hexagonal ordered Ta$_{0.5}$Nb$_{0.5}$Pd$_{3}$ (space group P$\bar{6}$m2) ((11$\bar{2}$0) plane strained biaxially by -1%) was studied in HSEsol+SOC, where its theoretical band gap equals 0.00 eV.
monoclinic magnesium tin zinc oxide Mg$_{2}$SnZnO$_{4}$ (space group P2/m) was studied in MACE-MPA-0 (machine-learned potential), where its energy of formation equals -1.88 eV/atom.
orthorhombic Ga$_{4}$BPAs$_{4}$ (space group Imm2) was studied in LAK, where its theoretical band gap equals 0.76 eV.
Ti4PdCu (space group P4/mmm) was studied in PBEsol (remark: without LO-TO splitting), where its top optical phonon equals 307 cm-1.